Computed values

Q: What does r²SCAN+rVV10 give for the reaction Al(iBu)3 → C12H26Al* + H* (by C-H scission; Al(iBu)3 = triisobutylaluminium) at a full inhibitor layer of butanethiol (bound by BuSH → C4H9S* + ½ H2; 5.9 per nm²), less one molecule per cell, on clean molybdenum (110) surface (1.54 nm² supercell) (remark: not checked against measurements)?
A: The adsorbed-product state energy with respect to the isolated reactants is -0.02 eV.

Q: What does transition-state theory on r²SCAN+rVV10 give for tricarbonyl(trimethylenemethane)ruthenium adsorbed on NH2/H-terminated Si(100)-(2×1) (one of each per dimer, all NH2 on the same side of the dimer row) (1.18 nm² supercell) (remark: not checked against measurements)?
A: The base-10 logarithm of the rate constant for desorption of the intact molecule in s⁻¹ at 150 °C is 12.4.

Task: estimate the transition-state theory on rev-vdW-DF2//r²SCAN+rVV10 result for (cyclopentadienyl)tris(dimethylamido)hafnium adsorbed on a full inhibitor layer of 1,2,4-triazole (bound by triazole + OH* → C2H2N3* + H2O; 4.2 per nm²) on amorphous HfO2 with 6.7 OH per nm² (1.19 nm² cell, gas at 10 Pa) (remark: not checked against measurements; one patch of a glass that a learned potential made; with estimated vibrations).
Answer: lg θ_eq for molecular adsorption at 250 °C, with no reactions considered -13.0

Task: estimate the optB88-vdW//r²SCAN+rVV10 result for the reaction MoCl5 → MoCl4* + Cl* at a full inhibitor layer of octylphosphonic acid (bound by OctPO3H2 → PC8H18O3* + ½ H2; 5.0 per nm²) on bare TiN(100) (1.78 nm² cell) (remark: not checked against measurements; an unconfirmed saddle).
Answer: energy of the transition state with respect to the separated reactants 0.04 eV and inhibitor-induced shift in transition-state energy (inhibited minus uninhibited surface, each at its best site) 5.11 eV

Task: estimate the transition-state theory on rev-vdW-DF2//r²SCAN+rVV10 result for the reaction Ru(dmpd)* + H2 → RuH(dmpd)* + H* (with that H on an atom that held the fragment) on methylated amorphous SiO2 (a model of SiOCH), with 2.8 Si-CH3 and 1.4 OH per nm², carrying the product of O-H* + Ru(dmpd)2 → O-Ru(dmpd)* + Hdmpd (1.45 nm² supercell, gas pressure 10 Pa) (remark: not checked against measurements; one patch of a glass that a learned potential made; the precursor's own reaction is doubtful; the slab may have a lower form).
Answer: log10 k_fwd (k_fwd in s⁻¹, adsorbed reactant) at 250 °C 3.8

Q: What does r²SCAN+rVV10 give for the reaction Ru(tmm)(CO)3 → C7H5O3Ru* + H* (by C-H scission; Ru(tmm)(CO)3 = tricarbonyl(trimethylenemethane)ruthenium) at a full inhibitor layer of imidazole (bound by imidazole → C3H3N2* + ½ H2; 4.4 per nm²) on clean ruthenium (0001) surface (1.57 nm² supercell) (remark: not checked against measurements; the inhibitors move aside, over an unknown barrier)?
A: The adsorbed-product state energy with respect to the isolated reactants is -0.16 eV.

Q: What does HSE06-D3(BJ)//r²SCAN+rVV10 give for the reaction N-H* + Hf(OtBu)4 → N-Hf(OtBu)3* + tBuOH (Hf(OtBu)4 = tetrakis(tert-butoxo)hafnium) on NH2/OH/NH-terminated amorphous Si2N2O (1.7, 3.4 and 3.4 groups/nm², respectively) (1.18 nm² supercell) (remark: not checked against measurements; its edge-sharing tetrahedra may be unusually reactive; one patch of a glass that a learned potential made; the slab has a lower form)?
A: The adsorbed-product state energy with respect to the isolated reactants is -1.08 eV, the reaction energy to the fully separated products, referenced to the separated reactants is -0.23 eV, the ΔE_r for non-interacting reactants going to non-interacting products, with the surface annealed is -0.42 eV and the gaseous product desorption energy is 0.85 eV.

Q: What does transition-state theory on optB88-vdW//r²SCAN+rVV10 give for the reaction C5H7O2* + H2 → Hacac + H* at a full inhibitor layer of acetylacetone (enol) (bound by Hacac → C5H7O2* + ½ H2; 2.4 per nm²) on clean platinum (111) surface (1.67 nm² supercell, gas pressure 10 Pa) (remark: r2SCAN+rVV10 missed its lab check on layers' densities and losses)?
A: The activation energy from the local Arrhenius slope for gaseous product desorption at 250 °C is 0.95 eV and the base-10 logarithm of the product desorption rate constant in s⁻¹ at 250 °C is 9.0.